{"compound": "unpassivated silicon (100) in the p(2×2) tilted-dimer structure", "system": "surface Si atom (bonded to 3 Si, and to In of the adsorbate; 0.2 Å below the adsorbate-free surface's top heavy atom; one of 2 alike) beside intact adsorbed InCl3, at a coverage of 0.85/nm²", "method": "r2SCAN ΔSCF on r2SCAN+rVV10 geometries", "remark": "its lab check passed, but had no case like this; partly dissociated, with a bond stretched by over 18%; at best metastable, as a reacted form is lower", "Si 2p3/2 XPS peak position on a binding-energy scale zeroed at the adsorbate-free surface's vacuum level and calibrated with one measured line [eV]": 104.14, "Si 2p3/2 core-level shift with respect to the substrate line [eV]": -0.11, "Si 2p3/2 CLS in the initial-state approximation, relative to the substrate peak [eV]": 0.13, "Si 2p3/2 XPS shift due to final-state effects, measured from the substrate's own peak [eV]": -0.24}